DFT results

At the HSE06 on r2SCAN+rVV10 geometries level, NaCl-type MgO with 2 Be substituted for Mg per 16 formula units (single quasirandom cell, (001) film, biaxial strain ε_∥ = -2%, SG P1) (remark: not checked against measurements) shows a computed band gap E_g of 6.71 eV.
According to r2SCAN+rVV10, wurtzite Al0.67Sc0.33N with Ga on 8.33% of the cation sites ((0001) film at -1% biaxial strain, one quasi-random Al28Sc16Ga4N48 cell) (remark: the same calculation in HSE06 missed its lab check) has a computed band gap E_g (counting any defect levels) of 3.88 eV.
According to r²SCAN, monoclinic (P21/c) ZrO2 with Y on 6.25% of the cation sites and F on 3.12% of the anion sites (stress-free, one quasi-random Zr30Y2O62F2 cell) (remark: not checked against measurements) has a computed band gap E_g (counting any defect levels) of 4.25 eV.
According to DD-PBE0 on r2SCAN+rVV10 geometries, anatase TiO2:P,N (2 P replacing Ti, 2 N replacing O, 8-formula-unit cell) (lowest-energy config. found, stress σ = 0, s.g. P21) (remark: not checked against measurements) has a computed band gap E_g of 3.37 eV.
At the r2SCAN+rVV10 level, perovskite-phase BaTiO3 with 1 scandium and 1 tantalum co-substituted for titanium in every 8 formula units (most stable configuration found, cell and ions fully relaxed, Cm symmetry) (remark: not checked against measurements) shows a computed band gap E_g of 2.45 eV.
At the GGA-PBEsol level, Si-doped monoclinic Hf0.5Zr0.5O2 (P21/c) with 6.25% of cation sites doped and uncompensated O vacancies on 3.12% of O sites (σ = 0, single SQS configuration, Hf15Zr15Si2O62) (remark: not checked against measurements) shows a computed band gap E_g (counting any defect levels) of 1.18 eV.
At the r2SCAN+rVV10 level, Ca-substituted perovskite SrHfO3 (6 Ca on Sr sites per 8 formula units) (SG P21/m, 1 SQS cell, unstressed) (remark: not checked against measurements) shows a computed band gap E_g of 4.98 eV.
According to HSE, polar orthorhombic (Pca21) HfO2 with Ti on 3.12% of the cation sites (stress-free, one quasi-random Hf31TiO64 cell) (remark: not checked against measurements) has a computed band gap E_g (counting any defect levels) of 4.78 eV.
At the HSE06 on r2SCAN+rVV10 geometries level, polar orthorhombic (Pca21) HfO2 with Nd on 6.25% of the cation sites and compensating vacancies on 1.56% of the O sites ((111) film at -2% biaxial strain, one quasi-random Hf30Nd2O63 cell) (remark: not checked against measurements; 4f levels left out) shows a computed band gap E_g (counting any defect levels) of 5.27 eV.
According to HSE06 on r2SCAN+rVV10 geometries, wurtzite-structure GaN with 41.7% of its cation sites occupied by Lu (stress-free, single Ga28Lu20N48 special quasirandom structure, lowest-barrier path found without constraints for polarization reversal in 48 formula units) has a computed band gap E_g (at the transition state) of 2.65 eV.
At the HSE06 on r2SCAN+rVV10 geometries level, wurtzite-structure Al0.75Sc0.25N with 33.3% of its cation sites occupied by Ga (stress-free, single Al20Ga16Sc12N48 special quasirandom structure, lowest-barrier path found without constraints for polarization reversal in 48 formula units) shows a computed band gap E_g (at the transition state) of 3.83 eV.
According to r²SCAN, the polar Pca2₁ phase of ZrO2 with 6.25 cat.% Pr and compensating vacancies on 1.56% of O sites (σ = 0, single SQS configuration, Zr30Pr2O63) (remark: not checked against measurements; 4f levels left out) has a computed band gap E_g (counting any defect levels) of 3.82 eV.
According to r2SCAN+rVV10, Mg/V co-doped zinc-blende AlN (4.17% Mg and 2.08% V, as fractions of cation sites) (σ = 0, single SQS configuration, Al45Mg2VN48) (remark: the same calculation in HSE06 missed its lab check) has a computed band gap E_g (counting any defect levels) of 1.12 eV.
According to r2SCAN+rVV10, ZrO2:Mg (3.12 cat%) in the monoclinic P21/c phase with compensating V_O on 1.56% of sites (Zr31MgO63 SQS supercell, one configuration, matched to the polar phase's (001) plane at -2% biaxial strain, own lowest-energy orientation) (remark: not checked against measurements) has a computed band gap E_g (counting any defect levels) of 4.10 eV.
At the HSE06 on r2SCAN+rVV10 geometries level, monoclinic (P21/c) Hf0.25Zr0.75O2 with Ge on 6.25% of the cation sites (stress-free, one quasi-random Zr23Hf7Ge2O64 cell) (remark: not checked against measurements) shows a computed band gap E_g (counting any defect levels) of 5.21 eV.
According to HSE06 on r2SCAN+rVV10 geometries, wurtzite-structure Al0.67Sc0.33N with 12.5% of its cation sites occupied by La (σ = 0, single SQS configuration, Al26Sc16La6N48) (remark: this method missed its lab check) has a computed band gap E_g (counting any defect levels) of 3.63 eV.
At the GGA-PBEsol level, wurtzite GaN doped with Sc (33.3% of all cation sites), with the dopants filling adjacent c-planes in sequence (fully relaxed Ga32Sc16N48 supercell) (remark: the same calculation in HSE06 missed its lab check) shows a computed band gap E_g (counting any defect levels) of 2.36 eV.
According to GGA-PBEsol, P21/c ZrO2 co-doped with 3.12% Y and 3.12% Sc on the cation sublattice, charge-compensated by vacancies on 1.56% of O sites (σ = 0, single SQS configuration, Zr30YScO63) (remark: not checked against measurements) has a computed band gap E_g (counting any defect levels) of 3.54 eV.
At the HSE06 on r2SCAN+rVV10 geometries level, polar orthorhombic (Pca21) Hf0.5Zr0.5O2 with Gd on 6.25% of the cation sites, Si on 3.12% of the cation sites and compensating vacancies on 1.56% of the O sites (stress-free, one quasi-random Zr15Hf14Gd2SiO63 cell, uniform polarization reversal with the polar and spacer layers swapping roles) (remark: includes an atom's hop to another site; 4f levels left out) shows a computed band gap E_g (at the transition state) of 5.65 eV.
According to HSE06 on r2SCAN+rVV10 geometries, t-phase HfO2 (space group P42/nmc) (coherent with the (001) plane of the polar phase at -1% biaxial strain, in its own most stable orientation) (remark: not checked against measurements) has a computed band gap E_g of 6.34 eV.
According to DFT-LDA, the polar Pca2₁ phase of HfO2 with 3.12 cat.% Ca and compensating vacancies on 1.56% of O sites (Hf31CaO63 SQS supercell, one configuration, matched to the polar phase's (111) plane at +3% biaxial strain, own lowest-energy orientation) (remark: not checked against measurements) has a computed band gap E_g (counting any defect levels) of 3.70 eV.
According to HSE, Pca2₁ ZrO2 with Ge on 12.5% of the cation sites, clustered on neighbouring sites (fully relaxed Zr28Ge4O64 supercell) (remark: not checked against measurements) has a computed band gap E_g (counting any defect levels) of 5.39 eV.
According to HSE06 on r2SCAN+rVV10 geometries, polar orthorhombic HfO2 whose cation sites are 6.25% Al and 3.12% Ti, with 1.56% of the O sites vacant to compensate (σ = 0, single SQS configuration, Hf29Al2TiO63) (remark: not checked against measurements) has a computed band gap E_g (counting any defect levels) of 5.03 eV.
At the HSE06 on r2SCAN+rVV10 geometries level, tetragonal-phase ZrO2 (P42/nmc) with substitutional nitrogen on 3.12% of the anion sublattice and 1.56% of oxygen sites left empty as compensating vacancies (pseudomorphic to the polar phase's (001) plane biaxially strained by 0%, adopting its own minimum-energy orientation, Zr32O61N2 cell) (remark: not checked against measurements) shows a computed band gap E_g (counting any defect levels) of 4.91 eV.